We ran PET-MAD-S 1.6+D3(BJ) (machine-learned potential) on C10H18Br2N4S2Sn (P-1) (+2.4% uniaxial strain along [010], other dimensions held) (remark: doubtful: the cells may differ in a second way, such as a distortion that only some of them made, so their differences needn't come from the stated change) and found that its strain energy per atom is 0.189 meV atom⁻¹.